Calculated properties

compound; case; method; magnetisation integrated within the Cu's atomic spheres at t = 13.57 fs [Bohr magnetons]; magnetisation integrated within the Cu's atomic spheres at t = 24.73 fs [Bohr magnetons]; magnetisation integrated within the Cu's atomic spheres at t = 38.92 fs [Bohr magnetons]; magnetisation integrated within the Cu's atomic spheres at t = 54.69 fs [Bohr magnetons]; magnetisation integrated within the Cu's atomic spheres at t = 69.46 fs [Bohr magnetons]; magnetisation integrated within the Cu's atomic spheres at t = 90.45 fs [Bohr magnetons]
initially bare Cu(111), then modified (added O: 1.5 per nm²); recoil ejection of Cu from the surface, kick along the outward normal to the Cu atom, which has 9 Cu-Cu and 1 Cu-O bonds to the surface and lies 1.09 Å below the highest atom, 0.66 nm² cell at 0 K, one trajectory after a recoil of 6.243 eV; r2SCAN molecular dynamics; 0.00; 0.00; 0.00; 0.00; 0.00; 0.00